[r2SCAN on HSE06 geometries] cubic Y2O3 (Ia-3), Bi replacing Y, net charge +1, electron spin 1/2, host Y site with 6 bonds to O averaging 2.28 Å, symmetry close to S6 (remark: this charge is never the stable one): total bismuth spin population = 0.18 electrons, total oxygen spin population = 0.80 electrons, total yttrium spin population = 0.03 electrons
[DD-PBE0 on HSE06 geometries] diamond-cubic Ge (Fd-3m), Bi on Ge's site next to a vacancy of Ge, at the measured lattice, charge 0, spin 1/2, about Cs symmetry (remark: probably depends on the cell's size; sensitive to the k-mesh): total bismuth spin population = 0.00 electrons, total germanium spin population = 1.00 electrons